Computed values

Crystal & Space group & System & Functional & Remark & Result \\
\hline
Zr$_{2}$TaS$_{6}$ & C2/m & - & HSE06+D3(BJ) & - & density of states within about 0.2 eV of the Fermi level 0.245 states/eV per atom \\
AgCuSn & F$\bar{4}$3m & (1 1 0) facet, film thickness 4.3 Å & HSE06 & - & density of states within about 0.2 eV of the Fermi level 0.528 states/eV per atom \\
TiW$_{2}$ & I4/mmm & (1 0 0) facet, film thickness 11.0 Å & HSE12s & - & density of states within about 0.2 eV of the Fermi level 0.696 states/eV per atom \\
HfAuCuIn & F-43m & (110) surface, 6.9 Å film & optB88-vdW & - & density of states within about 0.2 eV of the Fermi level 0.733 states/eV per atom \\
Ta$_{3}$Nb$_{5}$ & P4/mmm & (1 1 0) facet, film thickness 11.6 Å & r2SCAN+D3(BJ)-ATM & - & density of states within about 0.2 eV of the Fermi level 1.347 states/eV per atom \\
Mn2Co3Al & Cmmm & (010) surface, 11.9 Å film & optB88-vdW & - & density of states within about 0.2 eV of the Fermi level 0.766 states/eV per atom; spin polarisation near the Fermi level 23.56 %; largest spin moment on one atom 3.106 μB \\
Au$_{2}$Ag$_{3}$ & R$\bar{3}$m & (0001) facet, film thickness 11.8 Å & r2SCAN & - & density of states within about 0.2 eV of the Fermi level 0.273 states/eV per atom \\
FeCo$_{2}$ & P$\bar{3}$m1 & (11$\bar{2}$0) facet, film thickness 7.9 Å & HSE06 & - & density of states within about 0.2 eV of the Fermi level 0.273 states/eV per atom; spin polarisation near the Fermi level -14.47 %; largest spin moment on one atom 3.320 μB \\
Sc$_{3}$As$_{2}$S & P$\bar{3}$m1 & (10$\bar{1}$0) facet, film thickness 9.8 Å & optPBE-vdW & - & density of states within about 0.2 eV of the Fermi level 0.818 states/eV per atom \\
CaZn2Si2 & I4/mmm & (100) surface, 8.3 Å film & r2SCAN & doubtful & density of states within about 0.2 eV of the Fermi level 0.287 states/eV per atom \\
Hf$_{3}$Cu$_{4}$Si$_{2}$ & P$\bar{6}$2m & (10$\bar{1}$0) facet, film thickness 5.4 Å & r2SCAN+SOC & - & density of states within about 0.2 eV of the Fermi level 0.722 states/eV per atom \\
SrAu$_{2}$Al$_{2}$ & - & (100)-oriented film, ~9 Å thick, indexed on the ordered crystal's axes, outermost Al replaced by In & GAM & - & density of states within about 0.2 eV of the Fermi level 0.586 states/eV per atom \\